First-principles data

crystal & symmetry & case & method & remark & result \\
\hline
Al$_{3}$Ru$_{2}$ & I4/mmm & S at a vacancy trap on the Ru sublattice, 4 Ru and 5 Al neighbouring S, after migration of one Al from its own sublattice to that of Ru, energy to create the vacancy included, S supplied by H$_{2}$S liberating H$_{2}$, Ru removed to a pure Ru reservoir & PBEsol on rescaled r2SCAN geometries & not checked against measurements & energy of solution ΔE$_{sol}$ (ZPE not included) 1.21 eV; solution energy including r2SCAN zero-point energy 1.14 eV \\
gaseous ScH(tBu) & - & name: (tert-butyl)hydridoscandium & ωB97M-V//ωB97X-D3(BJ) & not checked against measurements & first adiabatic ionization energy 5.56 eV \\
(0001) surface of β-Si$_{3}$N$_{4}$ with OH and NH coverages of 6.0 and 6.0 nm⁻² & - & surface N atom (bonded to 2 H and 2 Si; donating 2 H bonds to O; 1.3 Å below the adsorbate-free surface's top heavy atom) beside intact adsorbed BCl3, adsorption density 0.67 nm⁻² & r2SCAN on r2SCAN+rVV10 geometries & the surface is metastable, as it has a lower form; a bond of the surface opens & atoms-in-molecules (AIM) charge on N in the ground state -1.82 e; Bader charge of N with the core hole (hole charge included) -1.57 e \\
non-crystalline MgSiO$_{3}$ & - & reaction Si-O + HCl → Si-Cl + H-O of one molecule with one Si-O bond, in the product, attacked Si[4O] on a representative 1.62 Å bond, leaving O[1Si, 2Mg] at 97° and 129° to the bond & r2SCAN+rVV10 & a learned potential made the glass; other bonds change too; the molecule splits at another bond first & partial charge of the attacked silicon from Bader analysis 3.18 e; partial charge (Bader) on the leaving O -1.44 e; QTAIM charge of the molecule's Cl atom -0.80 e; net atomic charge of the transferred H from Bader analysis 0.60 e \\
gas-phase oxidative addition WCp2 + PH3 → WH(PH2)Cp2 & - & - & ωB97X-D3(BJ) & - & S(TS) − S(separated reactants) at 298 K and 1 bar on the triplet path -139.6 J/(mol K); ΔZPVE from separated reactants to the transition state on the triplet PES 3.9 kJ/mol \\
a-InGaZnO (In:Ga:Zn = 1:1:4) & - & O atom (bonded to 1 In, 1 Ga and 2 Zn; 3.95 Å from the defect) at interstitial H (charge -1; as a hydroxyl; nearest metals Zn at 2.3 Å, Zn at 2.5 Å, Zn at 2.5 Å, Zn at 2.6 Å and Zn at 2.9 Å) & DFT-r2SCAN & not checked against measurements; a learned potential made the glass; metals trap two of the electrons, and in HSE06 such forms are almost never as stable as charge +1; includes a lasting rearrangement of the glass; without the cell's charged background, about 0.2 eV higher per unit of positive charge; with the core hole its sign may differ & initial-state O 1s core-level binding energy shift relative to the O average in the defect-free film -0.26 eV; defect-induced initial-state shift in the O 1s binding energy of the same atom -0.18 eV \\
ScAl$_{2}$ & Fd-3m & isolated 0.5 nm thick (100) slab, 5-layer slab, both surfaces Al-terminated, T = 300 K, transport along the lower-conductance in-plane <110> direction & RPBE on rescaled r2SCAN geometries & not checked against measurements & ballistic Landauer conductance per unit width at μ − E$_{F}$ = -0.2 eV 4.10 G₀/nm; ballistic Landauer conductance per unit width at μ − E$_{F}$ = -0.1 eV 3.71 G₀/nm; ballistic Landauer conductance per unit width at μ − E$_{F}$ = +0.1 eV 2.04 G₀/nm; ballistic Landauer conductance per unit width at μ − E$_{F}$ = +0.2 eV 2.03 G₀/nm \\
TiN & Fm-3m & (553) slab, unreconstructed, vicinal to Ti-terminated (111), lowest-energy step-edge termination (PBEsol, midway chemical potentials), least-coordinated atom Ti with 3 neighbours, 0.67 excess N atoms per period relative to bulk and terraces & RPBE on rescaled PBEsol geometries & not checked against measurements & E$_{surf}$ (chemical potentials midway between the pure elements' limits) 2.8 J m-2 \\
α-Al$_{2}$O$_{3}$ & R-3c & complex formed by a La substitutional on Al and a Zn substitutional on Al, charge 0, spin 1/2, about C1 symmetry, nucleus: O with 2 Al at 1.87 to 1.91 Å, 1 Zn at 2.06 Å, 1 O at 2.14 Å and 1 La at 2.19 Å, 2.14 Å from the atom with the most spin & DD-PBE0 on HSE06 geometries & - & isotropic ¹⁷O hyperfine constant A$_{iso}$ -83.6 MHz; anisotropic part b of the ¹⁷O hyperfine interaction (A∥ = a$_{iso}$ + 2b) -58.4 MHz; nuclear quadrupole coupling constant of ¹⁷O -5.34 MHz; spin density integrated over the atom's Voronoi cell 0.342 electrons \\
fivefold-coordinated site on GaF$_{3}$(01-12) & - & ligand transfer F* + SiCl2(CH3)2 → Cl* + SiFCl(CH3)2, which hands Cl to a top Ga atom (originally bonded to 5 F), 2.01 nm² supercell & r2SCAN+rVV10 & not checked against measurements; the ligand ends on another atom & energy of the separated products relative to the most strongly bound state found 1.38 eV \\
step in which adsorbed cyclo[CH(SiI$_{2}$)CHCHCHCH] gives up I to the mixed Ni/Si-terminated NiSi(010) surface (axes b < a < c), leaving cyclo[CH(SiI)CHCHCHCH]* & - & - & harmonic transition-state theory on rev-vdW-DF2 & this method missed its lab check on barriers; a bond is so stretched that an adsorbate may be little more than its pieces & decadic logarithm of the forward rate coefficient in s⁻¹ at 200 °C 11.3; decadic logarithm of the forward rate coefficient in s⁻¹ at 300 °C 11.5; decadic logarithm of the forward rate coefficient in s⁻¹ at 400 °C 11.6 \\
Ta & P42/mnm & Ir on Ta's site, the lowest of the inequivalent sites & DFT-r2SCAN & - & Bader charge on Ir -2.23 e; Ir magnetic moment 0 μB; defect relaxation volume -5.6 Å3; d$_{min}$(Ir-Ta) 2.65 Å \\
reactant complex of the gas-phase ligand exchange Ru(CH2CHCH2)2(cod) + AlCl3 → Ru(CH2CHCH2)(cod)Cl + Al(CH2CHCH2)Cl2 & - & singlet; cod: 1,5-cyclooctadiene & PW6B95-D3(BJ)//ωB97X-D3(BJ) & not checked against measurements & enthalpy relative to the separated reactants at 298 K -70.4 kJ/mol \\
splitting of adsorbed H$_{2}$ into 2 adsorbed hydrogen atoms on the molybdenum (110) surface carrying 3.6 PF$_{3}$ species per square nanometer & - & supercell area of 1.12 nm² & r2SCAN+rVV10//rev-vdW-DF2 & not checked against measurements; it may split as it lands & reaction energy at infinite separation of the adsorbed species -1.15 eV \\
diamond cubic Si & Fd-3m & Bi on Si's site next to interstitial Si, net spin 0 μB at charge +1 and 1 μB at charge 0, in a metastable form at charge 0 & DFT-HSE06 & such energies were too low in their lab check & vertical optical emission energy, conduction band to defect, charge +1 before capture 0.12 eV; E$_{abs}$ for electron photoemission to the conduction band from q = 0 (vertical) 0.25 eV; vertical optical emission energy, defect to valence band, charge 0 before capture 0.89 eV; vertical optical ionization energy, hole to the valence band, initial charge state +1 1.02 eV \\
bilayer of GaSe-type Ga2SSe (Se-Ga-Ga-S from the bottom) on HfS2 in AbC AccA stacking & - & bottom-up stacking notation, uppercase anions, strained into a commensurate 1×1 cell & rev-vdW-DF2 & not checked against measurements; sensitive to the choice of valence shells & spacing of the atomic planes bounding the van der Waals gap 3.097 Å \\
Mo2C & Pbcn & Pt on Mo's site, rich limits set by the pure elements or spontaneous vacancies, ignoring other compounds & RPBE on r2SCAN geometries & not checked against measurements & defect formation energy of dissolved Pt, Mo-rich chemical potentials, bulk Pt reference 1.56 eV; defect formation energy of dissolved Pt, C-rich chemical potentials, bulk Pt reference 1.29 eV \\
monoclinic ZrO$_{2}$ & - & Ni substitutional on Zr, charge +2, spin 1, about C1 symmetry, nucleus: O with 3 Zr at 2.15 to 2.23 Å, 2.57 Å from the atom with the most spin & DFT-HSE06 & a lower, rearranged state exists & isotropic ¹⁷O hyperfine constant A$_{iso}$ -25.2 MHz; anisotropic part b of the ¹⁷O hyperfine interaction (A∥ = a$_{iso}$ + 2b) -61.2 MHz; nuclear quadrupole coupling constant of ¹⁷O -13.1 MHz; asymmetry parameter η 0.03; spin density integrated over the atom's Voronoi cell 0.793 electrons; local s-channel spin population (PAW-sphere projection) 0.012 electrons \\
HfB2 & P6/mmm & Ir on B's site & RPBE on r2SCAN geometries & not checked against measurements; may not be converged with the cell's size & solution energy of Ir relative to bulk Ir and bulk B 4.57 eV \\
(111) face of bare gold & - & ordered monolayer of the amine C8H19N (R-NH2 → RNH2*, R = octyl), coverage 3.92 molecules nm⁻², 2 per surface cell & optB88-vdW on rev-vdW-DF2 geometries & not checked against measurements; without the herringbone reconstruction; not every molecule is bonded to the surface & ΔE$_{rxn}$ per molecule (vs uncoated surface + gas, negative if favourable) -1.46 eV \\
amorphous InGaZnO$_{4}$ (a-InGaZnO$_{4}$) & - & hydroxyl's H at interstitial H (charge +1) & LAK on r2SCAN geometries & such values missed their lab check, which had only other elements; a learned potential made the glass; some sites aren't minima in HSE06; some sites include a lasting rearrangement of the glass & absolute ²H quadrupole coupling constant C_Q, averaged over the 12 sites where the attached O is coordinated by 1 In and 2 Zn 0.240 MHz \\
the gas-phase abstraction Cu(hfac)(vtms) + CH3 → Cu(Si(CH2)(CH3)2(CHCH2))(hfac) + CH4 & - & hfac: hexafluoroacetylacetonate, vtms: vinyltrimethylsilane, SiC5H12 & transition-state theory with Eckart tunneling on ωB97M-V//ωB97X-D3(BJ) & not checked against measurements & base-10 logarithm of the high-pressure-limit probability of reaction per collision at 100 °C -9.9; base-10 logarithm of the high-pressure-limit probability of reaction per collision at 200 °C -9.1; base-10 logarithm of the high-pressure-limit probability of reaction per collision at 300 °C -8.4; base-10 logarithm of the high-pressure-limit probability of reaction per collision at 400 °C -7.8 \\
a-InGaZnO (In:Ga:Zn = 2:3:1) & - & Zn atom (with a share of the trapped electrons; neighbours O at 1.89, 1.95 and 2.11 Å; nearest metal Ga at 2.45 Å; 1.95 Å from the defect) at an O vacancy (charge 0; the missing O was bonded to 1 In, 1 Ga and 2 Zn; nearest metals Ga at 1.3 Å, Zn at 1.8 Å, Zn at 1.9 Å, In at 2.4 Å and In at 3.3 Å) & HSE06 on r2SCAN geometries & such values missed their lab check; a learned potential made the glass & C_Q (e²qQ/h) of ⁶⁷Zn 26.9 MHz; electric field gradient asymmetry parameter 0.50 \\
hydroxylated α-cristobalite SiO$_{2}$(101) (single silanols, 4.9 OH/nm²) & - & reaction O-SiHMe2* + H2O → O-SiMe2(OH)* + H2 (co-reactant's ligand exchange; following O-H* + SiH2Me2 → O-SiHMe2* + H2; the grafted Si is bonded to one O of the surface), cell area 1.63 nm² & transition-state theory on r2SCAN+rVV10 & this method missed its lab check on barriers & log10(k$_{f}$/s⁻¹) at 300 °C starting from the adsorbed pre-reaction complex -1.6; log10(k$_{f}$/s⁻¹) at 400 °C starting from the adsorbed pre-reaction complex 0.1 \\